- W-substituted CaTiO₃ perovskite (1 W replacing Ti, 1 Ca vacancy, 8-f.u. cell), most favorable arrangement found, P1 symmetry, no external stress: r²SCAN+rVV10 (remark: not checked against measurements) mean bond distance around Ca 2.464 Å, smallest nearest-neighbor distance around Ca 2.306 Å, Ca-site ECoN 7.8, largest Ca displacement magnitude u_max from ideal positions 0.33 Å, mean bond distance around Ti 1.946 Å, smallest nearest-neighbor distance around Ti 1.816 Å
- perovskite CaTiO₃/CaHfO₃ (110) superlattice, P21/c phase, 1/1 cation-layer periodicity, no external stress: r²SCAN+rVV10 (remark: not checked against measurements) mean bond distance around Ca 2.439 Å, smallest nearest-neighbor distance around Ca 2.300 Å, Ca-site ECoN 6.7, largest Ca displacement magnitude u_max from ideal positions 0.31 Å, mean bond distance around Hf 2.066 Å, smallest nearest-neighbor distance around Hf 2.051 Å